Computed values

Task: estimate the ωB97M-V/SMD//B3LYP-D4 result for the aqueous-phase F⁻ attack that cleaves the Si–N bond of the SiN_x model cluster Si(NH2)2(OH)-NH2 (3 extra explicit H2O, [etchant] = 1 M, associative pathway) (remark: this method missed its lab check).
Answer: electronic energy of the hydrogen-transfer transition state (TS3) referenced to the infinitely separated reactants -32.1 kJ mol⁻¹, ΔE_elec of adduct IM4 relative to the isolated reactants -43.3 kJ mol⁻¹, fifth-intermediate (adduct) electronic energy referenced to the reactants at infinite separation -42.6 kJ mol⁻¹ and relative electronic energy of TS4 (Si–N bond breaking, separated reactants set to zero) -40.2 kJ mol⁻¹